Computed values

r2SCAN gives Au₅Pt₄ (space group #139) a volume per atom of 16.5 Å³/atom.
HSE06 predicts that the (110) AuPtCa₂ surface (space group #11) (thickness t = 10.2 Å) has a calculated bandgap of 0.00 eV.
PBEsol predicts that the (010) surface of CuGe3As4 (space group Pmn21) (13.3 Å film) has a calculated bandgap of 0.00 eV.
r2SCAN predicts that NiAs-type CoSb has an a-axis length of 3.847 angstrom, a cell length c of 5.156 angstrom, a theoretical density of 9.080 g/cc, a mean distance to the closest neighbouring atom of 2.568 angstrom and a separation of the closest pair of atoms of 2.568 angstrom. When CoSb (P63/mmc) is measured, a = 3.866, c = 5.188 Å (NiAs type, 298 K) and the density is 8.72 g/cm³ (hexagonal).